## the gas-phase reaction Si(NEt2)(OMe)3 → Si(NHEt)(OMe)3 + C2H4
ωB97M(2)//PBE0-D3(BJ) results
remark: not checked against measurements
one-step enthalpic barrier at 298 K: 287.0 kJ mol⁻¹